DFT-HSE06 run on rhombohedral Al6MoO12 in R-3, No. 148 finished: Young's modulus E from the HSE06 hybrid functional = 413 GPa, modulus of rigidity from HSE06 = 168 GPa, K = 258 GPa
DFT-r2SCAN run on hexagonal Cr3TaSe8 in P6_3/mmc, No. 194 finished: formation energy from the elements = -0.66 eV atom⁻¹
DFT-r2SCAN run on perovskite-type HoRh3B finished: ρ_calc = 11.18 g/cm³, formation energy with respect to competing phases = -53 meV/atom, total density of states (TDOS) at E_F = 0.62 per eV per atom
DFT-r2SCAN run on triclinic Ba2NiAlN3 in P-1, No. 2 finished: formation energy from the elements = -0.71 eV atom⁻¹
r2SCAN+U run on Ca3CuOsO6 in R-3c finished: shear modulus of elasticity = 50 GPa, elastic modulus = 131 GPa
DFT-r2SCAN run on Hf3In2Ga in Cmcm finished: ρ_calc = 11.35 g/cm³, formation energy with respect to competing phases = 78 meV/atom, energy of cohesion = 4.75 eV atom⁻¹, total density of states (TDOS) at E_F = 0.55 per eV per atom
DFT-r2SCAN run on tetragonal Mn13Si3 in P4mm, No. 99 (remark: the magnetic order is undecided) finished: magnetization M = 0.00 μB/atom
r2SCAN+U run on Sr4Co3RuO12 in I41/a finished: formation energy from the elements = -2.01 eV atom⁻¹
r2SCAN+U run on monoclinic BaFe6As4O20 in Pm, No. 6 finished: volume = 15.3 Å³/atom
DFT-HSE06 run on cubic LiSr2BrO6 in Fm-3m, No. 225 finished: calculated band gap E_g = 2.76 eV
DFT-r2SCAN run on hexagonal GaNbO2 in P-6m2, No. 187 finished: magnetization M = 0.00 μB/atom
DFT-r2SCAN run on trigonal Ca9SiSb2N2 in P-3m1, No. 164 finished: shear modulus of elasticity = 42 GPa, elastic modulus = 97 GPa